bare TiN(100), Mo(CO)6 adsorbed on a full inhibitor layer of butanethiol (bound by BuSH → C4H9S* + ½ H2; 5.6 per nm²), 1.78 nm² cell
functional: optB88-vdW//r2SCAN+rVV10
remark: not checked against measurements; its electronic state is in doubt; the reference layer relaxed to a lower form
molecular adsorption energy (negative if bound): -0.42 eV

amorphous HfO2 surface with an OH density of 6.7 nm⁻², full inhibitor layer of CF3C2H4SH (bound by CF3C2H4SH + OH* → C3H4SF3* + H2O), 1.19 nm² supercell, coverage of 3.3 molecules/nm²
functional: rev-vdW-DF2//r2SCAN+rVV10
remark: r2SCAN+rVV10 missed its lab check on layers' densities and losses; one patch of a glass that a learned potential made
mean reaction energy per molecule: -0.09 eV

amorphous SiO2 surface with an OH density of 4.1 nm⁻², MoCl5 adsorbed on a full inhibitor layer of (dimethylamino)dimethyl(3,3,3-trifluoropropyl)silane (bound by SiMe2(C2H4CF3)(NMe2) + H* → SiC5H10F3* + C2H7N; 2.1 per nm²), less one molecule per cell,, 1.45 nm² surface unit cell, gas-phase pressure of 10 Pa
functional: transition-state theory on optB88-vdW//r2SCAN+rVV10
remark: not checked against measurements; one patch of a glass that a learned potential made; the slab has a lower form; with estimated vibrations
log10 of the equilibrium fractional coverage by the intact molecule, ignoring reactions (400 °C): -6.0